Calculated properties

reaction Ru(EtCp)(dmpd)* → Ru(dmpd)* + (EtCp)* on Ru(10-15) precovered with 1.2 (EtCp) per nm², 1.69 nm² cell, dmpd: 2,4-dimethylpentadienyl
functional: rev-vdW-DF2
remark: this method missed its lab check on clean surfaces' barriers; the barrier may be far too high, as the path may not begin at the reactant's lowest pose; the saddle is mainly another motion than the bond's breaking; the clean surface's value is doubtful; it binds differently on the clean surface
change in apparent activation energy relative to the clean surface, both measured from the gas phase: 1.51 eV

N(CH<sub>3</sub>)<sub>3</sub> release from AlH<sub>3</sub>(N(CH<sub>3</sub>)<sub>3</sub>)* on Mo(110) precovered with 5.3 Br per nm², leaving AlH<sub>3</sub>* and N(CH<sub>3</sub>)<sub>3</sub>*, cell cross-section 1.12 nm^2
functional: rev-vdW-DF2
remark: this method missed its lab check on clean surfaces' barriers; the layer rearranges into a higher form than its reference, and a lower one may exist; the clean surface was searched harder than the layer; only an estimate, as no saddle converged
change in apparent activation energy relative to the clean surface, both measured from the gas phase: 1.03 eV

dissociation of adsorbed H<sub>2</sub>O<sub>2</sub> into adsorbed OOH and H on PF<sub>3</sub>-precovered Rh(111) (3.0 PF<sub>3</sub> per nm²), cell cross-section 1.01 nm^2
functional: r2SCAN+rVV10//rev-vdW-DF2
remark: the same calculation in rev-vdW-DF2 missed its lab check on clean surfaces' barriers; only an estimate, as no saddle converged; the slab's lower magnetic state isn't used; the clean surface's value is doubtful; further bonds break past the saddle
change in apparent activation energy relative to the clean surface, both measured from the gas phase: -0.04 eV